First-principles data

formula, symmetry, theory, result
trigonal K2GeF6, -, HSE, calculated least direct gap 8.76 eV; calculated band gap with spin-orbit coupling 8.74 eV
LaBN2, P-1, HSE, calculated least direct gap 3.41 eV; calculated band gap with spin-orbit coupling 3.25 eV
K2LiGdCl6, Fm-3m, HSE, calculated least direct gap 6.16 eV
GdBiOSe2, P4/nmm, HSE, calculated least direct gap 1.02 eV
BaLaFeTiO6, F-43m, HSE, calculated least direct gap 3.39 eV
Li4PtRuO6, C2, r²SCAN, calculated least direct gap 0.49 eV; calculated band gap with spin-orbit coupling 0.42 eV
BaB2TeO6, R-3, HSE, calculated least direct gap 3.83 eV; calculated band gap with spin-orbit coupling 3.73 eV; calculated least direct gap with spin-orbit coupling 3.73 eV
C14H14AgClN4O6, C2/c, r2SCAN+rVV10, calculated least direct gap 2.45 eV
Li3Mg2PaSe6, C2/m, r²SCAN, calculated least direct gap 1.83 eV; calculated band gap with spin-orbit coupling 1.68 eV
K4Os2OCl10, I4/mmm, HSE, calculated least direct gap 1.72 eV; calculated band gap with spin-orbit coupling 1.19 eV; calculated least direct gap with spin-orbit coupling 1.21 eV
RbAuUTeSe2, Cmcm, HSE, calculated least direct gap 1.48 eV
KBaI2Br, Cmcm, r2SCAN+rVV10, calculated least direct gap 4.01 eV; calculated band gap with spin-orbit coupling 3.67 eV
Sr3Al2Bi4, C2/c, HSE, calculated least direct gap 0.63 eV; calculated band gap with spin-orbit coupling 0.17 eV; calculated least direct gap with spin-orbit coupling 0.17 eV
PbAl2Ti2O8, P-3, HSE, calculated least direct gap 5.71 eV; calculated band gap with spin-orbit coupling 5.17 eV; calculated least direct gap with spin-orbit coupling 5.25 eV
Sr3Ga3Ge2NbO14, P321, HSE, calculated least direct gap 5.23 eV; calculated band gap with spin-orbit coupling 5.15 eV
YCuMgSe3, Cmcm, HSE, calculated least direct gap 1.95 eV; calculated band gap with spin-orbit coupling 1.83 eV